Q: What does r2SCAN with HSE06 band edges give for nickel at the tungsten position (NiW) in W$_2$Ag$_3$Na$_3$O$_6$F$_6$ in R$\bar{3}$ (in equilibrium with the phases into which the crystal would decompose)?
A: The charge-state +2 formation energy (E$_F$ at the VB maximum) is 2.29 eV, the charge-state +1 formation energy (E$_F$ at the VB maximum) is 2.51 eV, the charge-state 0 formation energy (E$_F$ at the VB maximum) is 3.28 eV, the charge-state -1 formation energy (E$_F$ at the VB maximum) is 4.78 eV, the charge-state -2 formation energy (E$_F$ at the VB maximum) is 6.89 eV and the charge-state -3 formation energy (E$_F$ at the VB maximum) is 10.05 eV.

Task: estimate the r2SCAN with HSE06 band edges result for sulfur at the oxygen position (SO) in alpha-PbO2-type SnO$_2$ in Pbcn (in the growth that favours it most) (remark: further charges may be stable).
Answer: charge-state +1 formation energy (E$_F$ at the VB maximum) 0.40 eV

Q: What does r2SCAN with HSE06 band edges give for aluminum at the titanium position (AlTi) in Ti$_2$O$_9$P$_2$ in P$\bar{1}$ (site 2i at 0.14 0.38 0.31, in the growth that favours it most) (remark: further charges may be stable)?
A: The charge-state 0 formation energy (E$_F$ at the VB maximum) is 1.60 eV.

Q: What does r2SCAN with HSE06 band edges give for a tungsten-on-yttrium antisite (WY) in WY$_2$O$_6$ in P2$_1$2$_1$2$_1$ (site 4a at 0.02 0.1 0.47, in the growth that favours it most)?
A: The charge-state -3 formation energy (E$_F$ at the VB maximum) is 15.43 eV.

Task: estimate the r2SCAN with HSE06 band edges result for the arsenic vacancy (VAs) in FeAs$_4$ in C222$_1$ (site 8c at 0.22 0.48 0.7, in the growth that favours it most).
Answer: charge-state -3 formation energy (E$_F$ at the VB maximum) 4.78 eV

Q: What does r2SCAN with HSE06 band edges give for a native scandium interstitial (Sc$_\text{i}$) in ScYO$_3$ in Ibca (in the growth that favours it most)?
A: The charge-state +1 formation energy (E$_F$ at the VB maximum) is -1.17 eV.

Q: What does r2SCAN with HSE06 band edges give for a native barium interstitial (Ba$_\text{i}$) in barium tetragermanate-type BaSi$_4$O$_9$ in P321 (in the growth that favours it most) (remark: further charges may be stable)?
A: The charge-state +2 formation energy (E$_F$ at the VB maximum) is -3.37 eV, the charge-state +1 formation energy (E$_F$ at the VB maximum) is 1.46 eV and the charge-state 0 formation energy (E$_F$ at the VB maximum) is 7.67 eV.

Q: What does r2SCAN with HSE06 band edges give for magnesium at the yttrium position (MgY) in YSr$_2$SbO$_6$ in P2$_1$/c (in the growth that favours it most)?
A: The charge-state +2 formation energy (E$_F$ at the VB maximum) is -0.46 eV.

Q: What does r2SCAN with HSE06 band edges give for holmium at the strontium position (HoSr) in TiSr$_6$O$_8$ in Fm$\bar{3}$m (in the growth that favours it most) (remark: further charges may be stable)?
A: The charge-state 0 formation energy (E$_F$ at the VB maximum) is 0.05 eV.

Q: What does r2SCAN with HSE06 band edges give for a gallium-on-nitrogen antisite (GaN) in wurtzite GaN in P6$_3$mc (in the growth that favours it most)?
A: The charge-state +4 formation energy (E$_F$ at the VB maximum) is 0.73 eV and the charge-state +2 formation energy (E$_F$ at the VB maximum) is 2.62 eV.

Task: estimate the r2SCAN with HSE06 band edges result for antimony at the tin position (SbSn) in Ruddlesden–Popper Sn$_2$Ba$_3$O$_7$ (in the growth that favours it most) (remark: further charges may be stable).
Answer: charge-state 0 formation energy (E$_F$ at the VB maximum) 0.62 eV

Task: estimate the r2SCAN with HSE06 band edges result for manganese at the copper position (Mn$_\text{Cu}$) in VCu$_2$RbS$_4$ in Ama2 (site 4b at 0.25 0.4 0.25, in the growth that favours it most).
Answer: charge-state +1 formation energy (E$_F$ at the VB maximum) -0.10 eV and charge-state 0 formation energy (E$_F$ at the VB maximum) 0.66 eV

Q: What does r2SCAN+rVV10 with HSE06 band edges give for Nd on Sn's site in TiSnO3 in P21/m (in the growth that favours it most) (remark: further charges may be stable)?
A: The charge-state +1 formation energy (E$_F$ at the VB maximum) is -0.50 eV.

Task: estimate the r2SCAN with HSE06 band edges result for tin at the indium position (SnIn) in Rh2O3(II)-type In$_2$O$_3$ (in the growth that favours it most) (remark: further charges may be stable; Its formation energy is below zero at every Fermi level, so either the crystal takes up this defect in bulk, or a competing phase that would limit it isn't listed).
Answer: charge-state +1 formation energy (E$_F$ at the VB maximum) -2.98 eV and charge-state 0 formation energy (E$_F$ at the VB maximum) -0.52 eV

Q: What does r2SCAN with HSE06 band edges give for F on Se's site in Sr2Bi2O2Se3 in C2/m (site 4i at 0.37 0 0.29, in the growth that favours it most) (remark: further charges may be stable)?
A: The charge-state +1 formation energy (E$_F$ at the VB maximum) is 0.49 eV.

Task: estimate the r2SCAN with HSE06 band edges result for fluorine at the oxygen position (FO) in Nb$_7$TaLi$_8$O$_{24}$ in R3 (site 9b at 0.02 0.67 0.22, in the growth that favours it most) (remark: further charges may be stable).
Answer: charge-state 0 formation energy (E$_F$ at the VB maximum) 0.82 eV

Q: What does r2SCAN with HSE06 band edges give for tin at the antimony position (SnSb) in Na$_2$Sb$_4$O$_7$ in C2/c (site 8f at 0.14 0.25 0.68, in the growth that favours it most)?
A: The charge-state +1 formation energy (E$_F$ at the VB maximum) is 0.48 eV.

Q: What does r2SCAN with HSE06 band edges give for indium at the zinc position (InZn) in ZnO in P6$_3$mc (site 2b at 1/3 2/3 0.17, in the growth that favours it most) (remark: further charges may be stable)?
A: The charge-state 0 formation energy (E$_F$ at the VB maximum) is 0.46 eV.

Q: What does r2SCAN+rVV10 with HSE06 band edges give for Mn on In's site in Ba2BiInSe5 in Cmc21 (in the growth that favours it most)?
A: The charge-state +2 formation energy (E$_F$ at the VB maximum) is 0.45 eV, the charge-state +1 formation energy (E$_F$ at the VB maximum) is 0.32 eV, the charge-state 0 formation energy (E$_F$ at the VB maximum) is 0.48 eV and the charge-state -1 formation energy (E$_F$ at the VB maximum) is 0.94 eV.

Q: What does r2SCAN with HSE06 band edges give for Mn on V's site in AlV3O9 in C2/c (site 4e at 0 0.49 0.25, in the growth that favours it most) (remark: further charges may be stable)?
A: The charge-state +2 formation energy (E$_F$ at the VB maximum) is -0.06 eV, the charge-state +1 formation energy (E$_F$ at the VB maximum) is 0.54 eV, the charge-state 0 formation energy (E$_F$ at the VB maximum) is 1.88 eV and the charge-state -1 formation energy (E$_F$ at the VB maximum) is 4.79 eV.

Task: estimate the r2SCAN with HSE06 band edges result for holmium at the aluminum position (HoAl) in hexagonal tungsten bronze-type AlF$_3$ (site 8d at 0.25 0.25 0, in the growth that favours it most).
Answer: charge-state +1 formation energy (E$_F$ at the VB maximum) -0.36 eV and charge-state 0 formation energy (E$_F$ at the VB maximum) 1.71 eV

Task: estimate the r2SCAN with HSE06 band edges result for silicon at the boron position (SiB) in Ba$_2$MgB$_2$O$_6$ in R$\bar{3}$m (in the growth that favours it most).
Answer: charge-state +1 formation energy (E$_F$ at the VB maximum) -1.05 eV

Task: estimate the r2SCAN with HSE06 band edges result for Fe on Sc's site in ScAlN2 in Pmc21 (in the growth that favours it most).
Answer: charge-state +3 formation energy (E$_F$ at the VB maximum) -1.03 eV

Q: What does r2SCAN with HSE06 band edges give for chromium at the tungsten position (CrW) in russellite WBi$_2$O$_6$ (in the growth that favours it most)?
A: The charge-state 0 formation energy (E$_F$ at the VB maximum) is 1.11 eV, the charge-state -1 formation energy (E$_F$ at the VB maximum) is 3.04 eV, the charge-state -2 formation energy (E$_F$ at the VB maximum) is 5.06 eV, the charge-state -3 formation energy (E$_F$ at the VB maximum) is 7.16 eV and the charge-state -4 formation energy (E$_F$ at the VB maximum) is 10.32 eV.